Computed values

| formula | space group | case | theory | remark | electron band mass [mₑ] |
|---|---|---|---|---|---|
| Cs2HgCl4 | P21 | - | DFT (PBEsol) | - | 0.62 |
| Cu4GeMn2S8Si | Pm, No. 6 | - | r2SCAN meta-GGA | doubtful | 1.16 |
| Ge2O8SiZr | Pm, No. 6 | - | r2SCAN meta-GGA | - | 0.56 |
| GeO12Si4Sn | C2, No. 5 | - | DFT (PBEsol) | - | 0.61 |
| In3GaSe4 | Pm | sheet, 2 layers | r2SCAN+D3(BJ) | - | 0.17 |
| CsF6InRbSc | F-43m, No. 216 | - | r2SCAN meta-GGA | - | 1.00 |
| berlinite aluminum orthophosphate | P3_121, No. 152 | - | DFT (PBE) | - | 0.52 |
| GeN8Si2Sn3 | Pm, No. 6 | - | DFT (PBEsol) | - | 0.24 |